{"compound": "HfV6P4", "space_group": "P-6m2", "method": "DFT-LDA", "computed band gap Eg [eV]": 0.00}